DFT results

When the (201) facet of NiTh2B10 (Pbam, #55) (outermost layer 2 B, subsurface B) is calculated with r²SCAN, the tensile surface stress averaged over directions is 1.7 N/m.
We ran r²SCAN on the (100) facet of Pt2YGe2 (P4/nmm, #129) (outermost layer Pt2YGe2, subsurface Pt2YGe2) and found that its tensile surface stress averaged over directions is 2.4 N/m.
When the (100) facet of Os4SmB4 (P42/n, #86) (outermost layer B, subsurface B and Os) is calculated with r²SCAN, the tensile surface stress averaged over directions is 0.6 N/m.
When the (112) facet of GaFe6Ge (P4/mmm, #123) (outermost layer GaFe6Ge, subsurface GaFe6Ge) is calculated with r²SCAN, the tensile surface stress averaged over directions is 2.8 N/m.
When the (20-1) facet of FeEr3Si3 (C2/m, #12) (outermost layer Er, subsurface Er2Si) is calculated with r²SCAN, the tensile surface stress averaged over directions is 1.0 N/m.
When the (10-1) facet of HfY5N6 (C2/m, #12) (outermost layer N, subsurface Y5HfN4) is calculated with r²SCAN, the tensile surface stress averaged over directions is 2.6 N/m.
When the (100) facet of Ni2YSi (Pnma, #62) (outermost layer Y, subsurface Si) is calculated with r²SCAN, the tensile surface stress averaged over directions is 2.3 N/m.
When the (010) facet of OsLa3 (Pnma, #62) (outermost layer La, subsurface LaOs) is calculated with r²SCAN, the tensile surface stress averaged over directions is 0.6 N/m.